Simulation summary

C6H2Br2N2O (P212121) was studied in r²SCAN+rVV10, where its mean Bader basin volume (C) equals 9.4 Å³, its mean Bader basin volume (H) equals 6.4 Å³, its mean Bader basin volume (O) equals 12.3 Å³, its mean Bader basin volume (N) equals 14.7 Å³ and its mean Bader basin volume (Br) equals 33.6 Å³.